Ag2 Cl6 Na1 Sc1 (R3), substitutional Hg on the Ag site (site 2 of 2), 1 in 8
functional: CAM-B3LYP
calculated gap between filled and empty levels: 4.026 eV
net spin moment of the cell: 1 μB
largest spin moment on one atom: 0.474 μB

CaHfIr (P4/nmm), (100) surface, 6.7 Å film
functional: DFT-PBEsol
work function: 3.6 eV